Relaxed structures from a DFT study of these cases:
- tris(acetylacetonato)ruthenium adsorbed on bare Ru(0001)
- the reaction Ru(acac)3 → Ru(acac)2* + acac* (Ru(acac)3 = tris(acetylacetonato)ruthenium) on bare Ru(0001)
- the reaction Ru(acac)3 → C15H20O6Ru* + H* (by C-H scission; Ru(acac)3 = tris(acetylacetonato)ruthenium) on bare Ru(0001)

They can include metastable forms and reference structures, such as a clean host or a free molecule. Learned potentials proposed many of the starting structures, and made any amorphous part.

A slab (C15H21O6Ru101), relaxed in r2SCAN+rVV10 with the first 50 atoms held:
143
Lattice="13.485 0 0 -6.7425 11.6784 0 0 0 30" pbc="T T F"
Ru 0 1.557 6
Ru 2.697 1.557 6
Ru 5.394 1.557 6
Ru 8.091 1.557 6
Ru 10.788 1.557 6
Ru -1.348 3.893 6
Ru 1.348 3.893 6
Ru 4.045 3.893 6
Ru 6.742 3.893 6
Ru 9.44 3.893 6
Ru -2.697 6.228 6
Ru 0 6.228 6
Ru 2.697 6.228 6
Ru 5.394 6.228 6
Ru 8.091 6.228 6
Ru -4.045 8.564 6
Ru -1.348 8.564 6
Ru 1.348 8.564 6
Ru 4.045 8.564 6
Ru 6.742 8.564 6
Ru -5.394 10.9 6
Ru -2.697 10.9 6
Ru 0 10.9 6
Ru 2.697 10.9 6
Ru 5.394 10.9 6
Ru 1.348 0.779 8.126
Ru 4.045 0.779 8.126
Ru 6.742 0.779 8.126
Ru 9.44 0.779 8.126
Ru 12.136 0.779 8.126
Ru 0 3.114 8.126
Ru 2.697 3.114 8.126
Ru 5.394 3.114 8.126
Ru 8.091 3.114 8.126
Ru 10.788 3.114 8.126
Ru -1.348 5.45 8.126
Ru 1.348 5.45 8.126
Ru 4.045 5.45 8.126
Ru 6.742 5.45 8.126
Ru 9.44 5.45 8.126
Ru -2.697 7.786 8.126
Ru 0 7.786 8.126
Ru 2.697 7.786 8.126
Ru 5.394 7.786 8.126
Ru 8.091 7.786 8.126
Ru -4.045 10.121 8.126
Ru -1.348 10.121 8.126
Ru 1.348 10.121 8.126
Ru 4.045 10.121 8.126
Ru 6.742 10.121 8.126
Ru 2.694 1.561 10.243
Ru 5.391 1.552 10.249
Ru 1.337 3.875 10.239
Ru -0.013 6.236 10.231
Ru 2.711 6.241 10.238
Ru 5.4 6.234 10.247
Ru 8.092 6.225 10.245
Ru -5.392 10.896 10.241
Ru -2.694 10.894 10.222
Ru 0.004 10.895 10.248
Ru 2.694 10.888 10.25
Ru -0.004 1.552 10.264
Ru 8.09 1.56 10.255
Ru 10.79 1.558 10.26
Ru -1.342 3.882 10.267
Ru 4.055 3.896 10.252
Ru 6.757 3.89 10.269
Ru 9.445 3.885 10.259
Ru -2.697 6.224 10.25
Ru -4.043 8.552 10.261
Ru -1.35 8.567 10.257
Ru 1.36 8.567 10.257
Ru 4.036 8.561 10.255
Ru 6.742 8.562 10.263
Ru 5.392 10.9 10.254
Ru 1.326 5.455 12.213
Ru 4.035 0.794 12.321
Ru 6.768 0.755 12.297
Ru 9.428 0.775 12.305
Ru 12.091 0.755 12.305
Ru 5.427 3.145 12.311
Ru 8.108 3.11 12.308
Ru 10.783 3.117 12.308
Ru 2.757 3.172 12.335
Ru -1.394 5.448 12.284
Ru 9.445 5.45 12.304
Ru 4.116 5.461 12.278
Ru 6.753 5.456 12.301
Ru -2.715 7.776 12.295
Ru -0.033 7.822 12.311
Ru 5.427 7.807 12.301
Ru 8.097 7.782 12.305
Ru -4.044 10.082 12.284
Ru -1.364 10.147 12.287
Ru 4.043 10.131 12.301
Ru 6.735 10.093 12.291
Ru 1.357 10.166 12.301
Ru 1.333 0.738 12.377
Ru 0.023 3.078 12.37
Ru 2.728 7.742 12.47
O 3.599 2.8 14.177
O 1.266 5.641 14.213
H -0.497 7.765 14.245
C 3.584 1.399 14.342
C 1.583 6.947 14.389
C 2.25 0.795 14.471
C 0.943 1.376 14.496
O 0.683 2.724 14.473
C 2.924 7.338 14.694
H 12.34 0.876 14.757
H 5.642 1.297 14.949
C 0.43 7.76 14.893
H -4.46 11.46 14.864
H 3.056 8.379 14.984
Ru 2.176 4.016 15.127
H 0.71 8.79 15.107
H 6.716 11.218 15.123
C -0.163 0.62 15.187
H 5.436 7.992 15.162
H -2.02 11.497 15.247
C 4.672 0.91 15.273
C 3.915 6.464 15.283
O 3.736 5.257 15.597
H 6.028 6.362 15.572
C 5.216 7.074 15.713
H 0.049 7.262 15.792
H -0.199 0.929 16.24
H 4.488 1.248 16.295
O 0.909 4.877 16.454
O 2.676 2.697 16.554
H 5.151 7.31 16.781
C 0.44 4.331 17.503
H -1.518 5.153 17.457
C 1.998 2.425 17.599
H 2.47 0.352 17.712
C 0.891 3.134 18.063
C -0.676 5.097 18.151
H -0.351 6.121 18.35
C 2.497 1.231 18.361
H 3.539 1.386 18.647
H 0.409 2.784 18.964
H -1.005 4.637 19.08
H 1.904 1.04 19.252

A slab (C15H21O6Ru101), relaxed in r2SCAN+rVV10 with the first 50 atoms held:
143
Lattice="13.485 0 0 -6.7425 11.6784 0 0 0 30" pbc="T T F"
Ru 0 1.557 6
Ru 2.697 1.557 6
Ru 5.394 1.557 6
Ru 8.091 1.557 6
Ru 10.788 1.557 6
Ru -1.348 3.893 6
Ru 1.348 3.893 6
Ru 4.045 3.893 6
Ru 6.742 3.893 6
Ru 9.44 3.893 6
Ru -2.697 6.228 6
Ru 0 6.228 6
Ru 2.697 6.228 6
Ru 5.394 6.228 6
Ru 8.091 6.228 6
Ru -4.045 8.564 6
Ru -1.348 8.564 6
Ru 1.348 8.564 6
Ru 4.045 8.564 6
Ru 6.742 8.564 6
Ru -5.394 10.9 6
Ru -2.697 10.9 6
Ru 0 10.9 6
Ru 2.697 10.9 6
Ru 5.394 10.9 6
Ru 1.348 0.779 8.126
Ru 4.045 0.779 8.126
Ru 6.742 0.779 8.126
Ru 9.44 0.779 8.126
Ru 12.136 0.779 8.126
Ru 0 3.114 8.126
Ru 2.697 3.114 8.126
Ru 5.394 3.114 8.126
Ru 8.091 3.114 8.126
Ru 10.788 3.114 8.126
Ru -1.348 5.45 8.126
Ru 1.348 5.45 8.126
Ru 4.045 5.45 8.126
Ru 6.742 5.45 8.126
Ru 9.44 5.45 8.126
Ru -2.697 7.786 8.126
Ru 0 7.786 8.126
Ru 2.697 7.786 8.126
Ru 5.394 7.786 8.126
Ru 8.091 7.786 8.126
Ru -4.045 10.121 8.126
Ru -1.348 10.121 8.126
Ru 1.348 10.121 8.126
Ru 4.045 10.121 8.126
Ru 6.742 10.121 8.126
Ru 0.002 1.56 10.248
Ru 5.39 1.557 10.227
Ru 8.093 1.557 10.248
Ru 6.736 3.895 10.243
Ru 2.692 6.223 10.25
Ru 8.091 6.227 10.249
Ru -4.048 8.566 10.246
Ru 4.043 8.556 10.247
Ru 6.75 8.561 10.234
Ru -5.39 10.9 10.236
Ru -0.006 10.903 10.249
Ru 2.688 10.895 10.239
Ru 5.387 10.9 10.233
Ru 2.702 1.563 10.259
Ru 10.789 1.569 10.257
Ru -1.353 3.892 10.258
Ru 1.345 3.893 10.256
Ru 4.034 3.899 10.261
Ru 9.442 3.899 10.25
Ru -2.696 6.23 10.262
Ru -0.012 6.223 10.258
Ru 5.393 6.225 10.272
Ru -1.351 8.565 10.256
Ru 1.341 8.556 10.267
Ru -2.695 10.901 10.251
Ru 9.439 0.694 12.334
Ru 1.395 0.801 12.289
Ru 4.048 0.775 12.297
Ru 6.757 0.788 12.338
Ru 12.162 0.76 12.301
Ru 0.02 3.122 12.298
Ru 2.683 3.117 12.308
Ru 5.359 3.135 12.287
Ru 1.337 5.439 12.306
Ru 4.042 5.435 12.308
Ru -1.34 5.453 12.305
Ru 6.724 5.466 12.292
Ru 9.44 5.493 12.308
Ru 2.657 7.75 12.302
Ru -2.695 7.803 12.304
Ru -0.02 7.77 12.306
Ru 5.383 7.773 12.322
Ru 8.106 7.793 12.291
Ru 4.032 10.016 12.315
Ru -4.034 10.116 12.3
Ru -1.37 10.113 12.301
Ru 1.35 10.079 12.301
Ru 6.769 10.146 12.314
Ru 10.766 3.116 12.355
Ru 8.064 3.152 12.355
O 8.726 0.248 14.21
O 12.289 0.201 14.224
H 5.443 8.489 14.318
C 4.996 9.52 14.259
C 6.062 10.574 14.296
C 7.536 0.985 14.356
O 10.188 2.799 14.404
C 8.893 3.258 14.444
C 7.718 2.444 14.459
H 9.517 5.34 14.576
H 6.845 2.951 14.864
H 3.443 7.49 15.009
Ru 10.501 0.853 15.102
C 8.828 4.626 15.072
H 7.822 5.045 15.059
H -0.32 10.974 15.079
C 3.93 9.584 15.238
C 6.591 0.341 15.347
H 5.626 0.851 15.338
H -5.633 11.227 15.297
H 7.541 9.487 15.42
C 7.072 10.472 15.417
C 3.209 8.338 15.657
H 2.133 8.513 15.656
O 3.631 10.639 15.858
H 9.194 4.562 16.105
O 12.014 1.62 16.192
H 7.021 0.381 16.353
H 6.571 10.64 16.38
O 9.218 1.369 16.544
H 0.124 3.622 16.738
H 3.507 8.096 16.682
C 11.891 2.449 17.146
C 9.46 2.175 17.508
C -0.308 3.082 17.584
H 7.46 2.866 17.74
C 10.688 2.761 17.796
H 0.405 2.303 17.861
C 8.262 2.465 18.365
H -0.447 3.764 18.42
H 10.732 3.447 18.63
H 7.892 1.533 18.798
H 8.488 3.168 19.163

A slab (C15H21O6Ru101, net moment 0.5 μB), relaxed in r2SCAN+rVV10 with the first 50 atoms held:
143
Lattice="13.485 0 0 -6.7425 11.6784 0 0 0 30" pbc="T T F"
Ru 0 1.557 6
Ru 2.697 1.557 6
Ru 5.394 1.557 6
Ru 8.091 1.557 6
Ru 10.788 1.557 6
Ru -1.348 3.893 6
Ru 1.348 3.893 6
Ru 4.045 3.893 6
Ru 6.742 3.893 6
Ru 9.44 3.893 6
Ru -2.697 6.228 6
Ru 0 6.228 6
Ru 2.697 6.228 6
Ru 5.394 6.228 6
Ru 8.091 6.228 6
Ru -4.045 8.564 6
Ru -1.348 8.564 6
Ru 1.348 8.564 6
Ru 4.045 8.564 6
Ru 6.742 8.564 6
Ru -5.394 10.9 6
Ru -2.697 10.9 6
Ru 0 10.9 6
Ru 2.697 10.9 6
Ru 5.394 10.9 6
Ru 1.348 0.779 8.126
Ru 4.045 0.779 8.126
Ru 6.742 0.779 8.126
Ru 9.44 0.779 8.126
Ru 12.136 0.779 8.126
Ru 0 3.114 8.126
Ru 2.697 3.114 8.126
Ru 5.394 3.114 8.126
Ru 8.091 3.114 8.126
Ru 10.788 3.114 8.126
Ru -1.348 5.45 8.126
Ru 1.348 5.45 8.126
Ru 4.045 5.45 8.126
Ru 6.742 5.45 8.126
Ru 9.44 5.45 8.126
Ru -2.697 7.786 8.126
Ru 0 7.786 8.126
Ru 2.697 7.786 8.126
Ru 5.394 7.786 8.126
Ru 8.091 7.786 8.126
Ru -4.045 10.121 8.126
Ru -1.348 10.121 8.126
Ru 1.348 10.121 8.126
Ru 4.045 10.121 8.126
Ru 6.742 10.121 8.126
Ru -0.003 1.555 10.246
Ru 5.388 1.564 10.247
Ru 8.085 1.565 10.248
Ru 1.342 3.898 10.247
Ru 4.044 3.891 10.249
Ru -2.701 6.217 10.246
Ru 2.687 6.224 10.239
Ru -4.055 8.577 10.226
Ru -1.342 8.565 10.243
Ru 1.342 8.561 10.244
Ru 6.734 8.577 10.246
Ru -2.696 10.908 10.248
Ru -0.003 10.899 10.246
Ru 2.694 1.559 10.254
Ru 10.789 1.551 10.268
Ru -1.351 3.89 10.256
Ru 6.739 3.892 10.256
Ru 9.438 3.887 10.262
Ru -0.01 6.231 10.272
Ru 5.39 6.225 10.254
Ru 8.095 6.215 10.251
Ru 4.036 8.567 10.252
Ru -5.406 10.901 10.251
Ru 2.693 10.903 10.258
Ru 5.408 10.894 10.262
Ru 1.353 0.808 12.299
Ru 4.046 0.786 12.3
Ru 6.743 0.786 12.3
Ru 9.419 0.769 12.298
Ru 12.136 0.779 12.298
Ru 0.032 3.088 12.295
Ru 2.69 3.12 12.301
Ru 5.384 3.119 12.308
Ru 8.06 3.096 12.296
Ru 10.791 3.059 12.32
Ru 1.392 5.421 12.295
Ru 4.028 5.434 12.295
Ru 6.718 5.399 12.284
Ru 9.41 5.447 12.347
Ru -2.697 7.85 12.254
Ru 2.699 7.776 12.279
Ru 5.337 7.78 12.295
Ru 8.071 7.779 12.253
Ru 4.008 10.147 12.29
Ru -4.026 10.178 12.277
Ru -1.354 10.178 12.28
Ru 1.375 10.153 12.291
Ru -1.344 5.418 12.356
Ru 0.017 7.812 12.436
Ru 6.759 10.113 12.514
H 0.705 8.399 14.037
O 7.671 7.807 14.234
C -1.264 7.244 14.344
O -2.373 8.028 14.279
H 10.332 2.932 14.441
H 4.989 7.544 14.361
C 6.781 8.837 14.395
C -2.579 5.049 14.526
O 9.677 5.585 14.504
C -1.378 5.807 14.515
C 7.282 10.137 14.724
C -0.045 7.925 14.835
H -0.507 5.318 14.94
C 10.94 3.644 15.049
C 5.475 8.354 14.96
H 6.536 10.89 14.977
H -1.532 3.256 15.141
H 4.757 9.163 15.087
H 1.543 0.831 15.243
Ru -4.086 7.509 15.307
H 0.611 7.262 15.396
H -0.319 8.817 15.399
C -4.942 10.37 15.389
H 3.206 0.29 15.545
C 2.156 0.098 15.771
O -4.171 9.468 15.824
H 5.69 7.865 15.918
H 10.435 3.636 16.023
O 7.952 6.877 16.545
O -2.658 7.155 16.668
H 2.019 0.217 16.85
H 6.4 5.036 17.557
C 8.17 6.212 17.609
C -2.838 6.472 17.732
H -0.892 5.628 17.909
C 9.424 5.972 18.185
C 6.93 5.676 18.265
C -1.583 6.219 18.516
H 6.263 6.504 18.514
H -1.089 7.169 18.73
H 9.44 5.399 19.102
H 7.152 5.112 19.168
H -1.777 5.693 19.448

A slab (C15H21O6Ru101), relaxed in r2SCAN+rVV10 with the first 50 atoms held:
143
Lattice="13.485 0 0 -6.7425 11.6784 0 0 0 30" pbc="T T F"
Ru 0 1.557 6
Ru 2.697 1.557 6
Ru 5.394 1.557 6
Ru 8.091 1.557 6
Ru 10.788 1.557 6
Ru -1.348 3.893 6
Ru 1.348 3.893 6
Ru 4.045 3.893 6
Ru 6.742 3.893 6
Ru 9.44 3.893 6
Ru -2.697 6.228 6
Ru 0 6.228 6
Ru 2.697 6.228 6
Ru 5.394 6.228 6
Ru 8.091 6.228 6
Ru -4.045 8.564 6
Ru -1.348 8.564 6
Ru 1.348 8.564 6
Ru 4.045 8.564 6
Ru 6.742 8.564 6
Ru -5.394 10.9 6
Ru -2.697 10.9 6
Ru 0 10.9 6
Ru 2.697 10.9 6
Ru 5.394 10.9 6
Ru 1.348 0.779 8.126
Ru 4.045 0.779 8.126
Ru 6.742 0.779 8.126
Ru 9.44 0.779 8.126
Ru 12.136 0.779 8.126
Ru 0 3.114 8.126
Ru 2.697 3.114 8.126
Ru 5.394 3.114 8.126
Ru 8.091 3.114 8.126
Ru 10.788 3.114 8.126
Ru -1.348 5.45 8.126
Ru 1.348 5.45 8.126
Ru 4.045 5.45 8.126
Ru 6.742 5.45 8.126
Ru 9.44 5.45 8.126
Ru -2.697 7.786 8.126
Ru 0 7.786 8.126
Ru 2.697 7.786 8.126
Ru 5.394 7.786 8.126
Ru 8.091 7.786 8.126
Ru -4.045 10.121 8.126
Ru -1.348 10.121 8.126
Ru 1.348 10.121 8.126
Ru 4.045 10.121 8.126
Ru 6.742 10.121 8.126
Ru 2.697 1.575 10.248
Ru 5.396 1.564 10.244
Ru -1.346 3.891 10.244
Ru 4.045 3.899 10.248
Ru 6.737 3.895 10.246
Ru -0.001 6.237 10.249
Ru 2.696 6.232 10.249
Ru -1.349 8.571 10.244
Ru 1.34 8.572 10.242
Ru 6.739 8.559 10.243
Ru -5.4 10.903 10.233
Ru 5.385 10.907 10.249
Ru -0.01 1.559 10.267
Ru 8.098 1.558 10.265
Ru 10.792 1.551 10.26
Ru 1.346 3.898 10.259
Ru 9.439 3.898 10.258
Ru -2.7 6.233 10.255
Ru 5.392 6.235 10.254
Ru 8.089 6.227 10.252
Ru -4.04 8.559 10.251
Ru 4.045 8.561 10.255
Ru -2.686 10.894 10.251
Ru -0.006 10.893 10.267
Ru 2.693 10.904 10.26
Ru 1.384 0.781 12.289
Ru 4.014 0.781 12.274
Ru 6.777 0.799 12.307
Ru 9.414 0.798 12.299
Ru 8.1 3.132 12.297
Ru 10.759 3.138 12.294
Ru 0.011 3.156 12.295
Ru 2.698 3.161 12.294
Ru 5.391 3.156 12.287
Ru -1.349 5.45 12.295
Ru 6.739 5.447 12.303
Ru 1.348 5.466 12.299
Ru 4.042 5.46 12.306
Ru 9.434 5.459 12.303
Ru -2.696 7.752 12.294
Ru 0.016 7.777 12.299
Ru 2.682 7.78 12.298
Ru 5.399 7.75 12.29
Ru 8.088 7.753 12.291
Ru -4.08 10.115 12.278
Ru 1.362 10.099 12.298
Ru 4.002 10.104 12.318
Ru 6.772 10.136 12.28
Ru 12.143 0.824 12.457
Ru -1.374 10.117 12.473
O 3.839 0.337 14.268
H 6.395 1.306 14.333
H 4.4 9.607 14.283
O 6.922 10.657 14.276
C -1.762 11.293 14.425
C 5.762 11.351 14.408
C 12.453 1.079 14.684
C -1.768 9.885 14.69
C 4.626 10.504 14.919
C 6.129 0.424 14.965
H 11.47 1.44 14.975
H -0.808 9.474 14.991
C 0.026 1.941 15.147
H -1.709 7.27 15.148
H 3.718 11.08 15.081
H 0.273 11.493 15.13
C -2.878 9.092 15.152
Ru -4.764 11.408 15.198
O 1.234 1.615 15.314
H -1.31 3.643 15.259
H 0.426 4.032 15.349
O -4.055 9.505 15.343
H -3.459 7.052 15.417
C -0.342 3.313 15.636
C -2.599 7.692 15.617
H 5.804 0.884 15.906
H 4.949 10.037 15.858
O 3.301 0.299 16.606
O -6.119 10.97 16.618
H -0.371 3.276 16.732
H -2.448 7.726 16.702
C 3.021 0.516 17.828
C -6.038 11.319 17.841
H 4.432 2.064 18.197
H 5.357 11.498 18.211
C 1.799 0.254 18.451
H 5.031 0.446 18.537
C 4.158 1.096 18.621
H 6.029 9.92 18.595
C 6.222 10.994 18.647
H 1.714 0.492 19.502
H 3.904 1.221 19.671
H 6.325 11.291 19.688

A slab (C15H21O6Ru101, net moment 0.9 μB), relaxed in r2SCAN+rVV10 with the first 50 atoms held:
143
Lattice="13.485 0 0 -6.7425 11.6784 0 0 0 30" pbc="T T F"
Ru 0 1.557 6
Ru 2.697 1.557 6
Ru 5.394 1.557 6
Ru 8.091 1.557 6
Ru 10.788 1.557 6
Ru -1.348 3.893 6
Ru 1.348 3.893 6
Ru 4.045 3.893 6
Ru 6.742 3.893 6
Ru 9.44 3.893 6
Ru -2.697 6.228 6
Ru 0 6.228 6
Ru 2.697 6.228 6
Ru 5.394 6.228 6
Ru 8.091 6.228 6
Ru -4.045 8.564 6
Ru -1.348 8.564 6
Ru 1.348 8.564 6
Ru 4.045 8.564 6
Ru 6.742 8.564 6
Ru -5.394 10.9 6
Ru -2.697 10.9 6
Ru 0 10.9 6
Ru 2.697 10.9 6
Ru 5.394 10.9 6
Ru 1.348 0.779 8.126
Ru 4.045 0.779 8.126
Ru 6.742 0.779 8.126
Ru 9.44 0.779 8.126
Ru 12.136 0.779 8.126
Ru 0 3.114 8.126
Ru 2.697 3.114 8.126
Ru 5.394 3.114 8.126
Ru 8.091 3.114 8.126
Ru 10.788 3.114 8.126
Ru -1.348 5.45 8.126
Ru 1.348 5.45 8.126
Ru 4.045 5.45 8.126
Ru 6.742 5.45 8.126
Ru 9.44 5.45 8.126
Ru -2.697 7.786 8.126
Ru 0 7.786 8.126
Ru 2.697 7.786 8.126
Ru 5.394 7.786 8.126
Ru 8.091 7.786 8.126
Ru -4.045 10.121 8.126
Ru -1.348 10.121 8.126
Ru 1.348 10.121 8.126
Ru 4.045 10.121 8.126
Ru 6.742 10.121 8.126
Ru 0.006 1.558 10.236
Ru 2.698 1.558 10.249
Ru 5.396 1.557 10.248
Ru 10.782 1.552 10.237
Ru -1.348 3.897 10.236
Ru 1.347 3.901 10.231
Ru -2.695 6.23 10.248
Ru -0.003 6.225 10.243
Ru 8.09 6.224 10.249
Ru -1.353 8.562 10.249
Ru 6.739 8.566 10.24
Ru -5.386 10.901 10.237
Ru 8.089 1.56 10.257
Ru 4.047 3.898 10.274
Ru 6.739 3.892 10.255
Ru 9.43 3.897 10.256
Ru 2.7 6.234 10.258
Ru 5.393 6.237 10.254
Ru -4.042 8.56 10.256
Ru 1.35 8.564 10.254
Ru 4.041 8.568 10.262
Ru -2.696 10.896 10.253
Ru 0.002 10.897 10.253
Ru 2.698 10.893 10.263
Ru 5.383 10.888 10.259
Ru 1.425 0.803 12.333
Ru 4.08 0.764 12.296
Ru 6.742 0.783 12.302
Ru 9.399 0.805 12.291
Ru 12.141 0.817 12.286
Ru -0.035 3.115 12.315
Ru 2.713 3.113 12.314
Ru 5.399 3.116 12.305
Ru 8.083 3.122 12.307
Ru 10.741 3.129 12.282
Ru 4.046 5.435 12.303
Ru 6.74 5.415 12.29
Ru 9.45 5.439 12.294
Ru -1.35 5.463 12.3
Ru 1.342 5.465 12.29
Ru -2.685 7.785 12.3
Ru -0.021 7.775 12.292
Ru 2.661 7.752 12.305
Ru 8.127 7.755 12.299
Ru -4.007 10.129 12.286
Ru -1.348 10.111 12.304
Ru 1.295 10.134 12.295
Ru 6.782 10.118 12.28
Ru 5.407 7.77 12.419
Ru 3.953 10.159 12.475
O 12.443 1.27 14.255
C 1.32 1.821 14.318
C -0.094 2.318 14.306
O 6.789 9.767 14.307
H 2.039 2.677 14.366
C 6.309 8.477 14.396
H 8.302 7.587 14.499
C 4.92 8.201 14.521
C 3.836 9.191 14.465
O 4.078 10.515 14.582
H 2.195 7.781 14.77
H 1.747 9.5 14.915
H 3.838 1.348 14.991
H 4.662 7.262 15.004
C 7.327 7.575 15.032
H 6.985 6.542 15.095
C 2.537 8.77 15.107
C 1.756 0.837 15.29
H -1.48 3.667 15.258
H 0.215 4.18 15.333
Ru 5.841 11.249 15.348
C -0.453 3.318 15.385
C 3.21 0.741 15.648
H -3.202 11.381 15.605
O 0.977 0.093 15.946
H 7.551 7.97 16.03
H 2.696 8.716 16.193
H -0.365 2.849 16.373
O 11.581 0.778 16.595
H 3.334 1.089 16.679
O 5.83 9.808 16.746
H 9.214 1.68 17.432
C 10.887 0.387 17.587
C 5.036 9.758 17.746
H 4.803 7.644 17.858
C 4.179 10.782 18.148
C 9.989 1.44 18.164
H 10.56 2.354 18.335
C 5.093 8.469 18.514
H 6.121 8.28 18.828
H 3.555 10.599 19.011
H 9.52 1.12 19.092
H 4.445 8.48 19.387

A slab (C15H21O6Ru101), relaxed in r2SCAN+rVV10 with the first 50 atoms held:
143
Lattice="13.485 0 0 -6.7425 11.6784 0 0 0 30" pbc="T T F"
Ru 0 1.557 6
Ru 2.697 1.557 6
Ru 5.394 1.557 6
Ru 8.091 1.557 6
Ru 10.788 1.557 6
Ru -1.348 3.893 6
Ru 1.348 3.893 6
Ru 4.045 3.893 6
Ru 6.742 3.893 6
Ru 9.44 3.893 6
Ru -2.697 6.228 6
Ru 0 6.228 6
Ru 2.697 6.228 6
Ru 5.394 6.228 6
Ru 8.091 6.228 6
Ru -4.045 8.564 6
Ru -1.348 8.564 6
Ru 1.348 8.564 6
Ru 4.045 8.564 6
Ru 6.742 8.564 6
Ru -5.394 10.9 6
Ru -2.697 10.9 6
Ru 0 10.9 6
Ru 2.697 10.9 6
Ru 5.394 10.9 6
Ru 1.348 0.779 8.126
Ru 4.045 0.779 8.126
Ru 6.742 0.779 8.126
Ru 9.44 0.779 8.126
Ru 12.136 0.779 8.126
Ru 0 3.114 8.126
Ru 2.697 3.114 8.126
Ru 5.394 3.114 8.126
Ru 8.091 3.114 8.126
Ru 10.788 3.114 8.126
Ru -1.348 5.45 8.126
Ru 1.348 5.45 8.126
Ru 4.045 5.45 8.126
Ru 6.742 5.45 8.126
Ru 9.44 5.45 8.126
Ru -2.697 7.786 8.126
Ru 0 7.786 8.126
Ru 2.697 7.786 8.126
Ru 5.394 7.786 8.126
Ru 8.091 7.786 8.126
Ru -4.045 10.121 8.126
Ru -1.348 10.121 8.126
Ru 1.348 10.121 8.126
Ru 4.045 10.121 8.126
Ru 6.742 10.121 8.126
Ru 5.386 1.565 10.246
Ru 8.088 1.557 10.233
Ru -1.345 3.897 10.246
Ru 9.444 3.906 10.25
Ru -2.697 6.232 10.247
Ru -0.005 6.232 10.245
Ru 5.396 6.226 10.243
Ru -4.046 8.568 10.25
Ru 6.741 8.571 10.248
Ru -5.4 10.903 10.241
Ru -0.003 10.894 10.243
Ru -0.003 1.554 10.266
Ru 2.694 1.559 10.259
Ru 10.794 1.556 10.262
Ru 1.353 3.893 10.263
Ru 4.05 3.887 10.258
Ru 6.734 3.893 10.267
Ru 2.697 6.232 10.256
Ru 8.09 6.232 10.26
Ru -1.35 8.57 10.254
Ru 1.347 8.562 10.253
Ru 4.043 8.567 10.253
Ru -2.698 10.896 10.255
Ru 2.698 10.892 10.25
Ru 5.394 10.907 10.259
Ru 1.362 0.762 12.297
Ru 4.007 0.762 12.317
Ru 6.77 0.799 12.276
Ru 9.403 0.762 12.287
Ru 0.047 3.137 12.308
Ru 2.665 3.131 12.296
Ru 8.121 3.119 12.288
Ru 10.759 3.133 12.314
Ru -1.347 5.494 12.285
Ru 1.355 5.466 12.296
Ru 4.016 5.474 12.293
Ru 6.756 5.49 12.294
Ru 9.434 5.498 12.295
Ru -2.701 7.795 12.305
Ru -0.004 7.784 12.303
Ru 2.69 7.792 12.304
Ru 5.393 7.781 12.294
Ru 8.089 7.802 12.3
Ru -4.061 10.113 12.299
Ru -1.343 10.083 12.29
Ru 1.343 10.087 12.292
Ru 4.042 10.08 12.295
Ru 6.763 10.112 12.299
Ru 12.112 0.758 12.393
Ru 5.394 3.164 12.46
H 4.375 0.248 14.255
O 6.892 1.343 14.266
O 10.394 2.932 14.336
C 5.717 2.013 14.401
C 11.6 2.384 14.465
C 11.811 0.963 14.626
H 0.181 3.127 14.575
C 5.65 3.415 14.691
H 12.822 0.706 14.935
C 4.594 1.144 14.899
H -1.102 4.345 14.876
C -0.823 3.301 15.011
H 4.659 3.773 14.961
H 3.97 9.552 14.966
C 10.827 0.01 15.064
H 3.679 1.706 15.074
O 9.585 0.22 15.202
Ru 8.68 2.053 15.235
C 6.694 4.255 15.219
H 5.418 6.003 15.194
H 5.606 10.162 15.306
O 7.873 3.895 15.474
H 7.148 6.327 15.472
C 4.545 10.326 15.49
C 6.327 5.639 15.673
H 4.926 0.665 15.827
H -0.715 3.099 16.085
O 7.395 1.347 16.612
H 4.319 10.216 16.556
O 10.028 2.496 16.662
H 6.174 5.603 16.758
C 7.646 1.206 17.852
C 9.925 2.184 17.895
H -0.478 11.305 18.212
H 11.992 1.982 18.364
H 5.632 1.234 18.546
C 8.831 1.565 18.499
C 6.517 0.6 18.637
H 11.357 3.607 18.577
C 11.128 2.55 18.717
H 8.894 1.373 19.561
H 6.766 0.481 19.689
H 10.98 2.346 19.775
